DFT results

Experimentally, unstrained GaAs (zincblende, F-43m) has a bulk modulus of 78.4 GPa. PBE+D3(BJ) gives GaAs (F-43m) (on the lattice of GaP) a bulk modulus of 115 GPa.